DFT results

zinc blende gallium monoarsenide (space group F4̄3m), Ta at an interstitial site, charge +1, spin 1, about C3v symmetry, nucleus: As with 4 Ga at 2.45 to 2.59 Å and 1 Ta at 2.89 Å, 2.89 Å from the atom with the most spin, mean of 3 alike | r2SCAN on HSE06 geometries | C_Q(⁷⁵As): 43.8 MHz | N↑ − N↓ in the atom's Voronoi cell: 0.037 electrons
rutile GeO2 (space group P42/mnm), As on Ge's site, charge 0, spin 1/2, about D2h symmetry, nucleus: As with 6 O at 1.93 to 1.96 Å, part of the defect and with the most spin | PBEsol on HSE06 geometries (remark: this charge is never the stable one; the sign means little, as η is near 1) | C_Q(⁷⁵As): -23.2 MHz